DFT results

We ran DFT-r2SCAN on the recoil ejection of F from the surface of initially bare cubic TaN(100), then modified (added F: 2.6 per nm²) (PKA: outermost F with 1 F–Ta bond to the surface, direction: outward normal, cell: 0.77 nm², temperature: 0 K) and found that its length of its F-Ta bond to the surface (before the kick) is 1.93 Å, its Bader charge of the kicked F (before the kick) is -0.70 e and its mean Bader charge of the Ta bonded to it (before the kick) is 2.21 e.